Calculated properties

In4Sb3Se (Pmm2, No. 25), in the unit cell of Sc4Sb3Se by AM05 => N(E) within ~0.2 eV of EF 0.381 states/eV per atom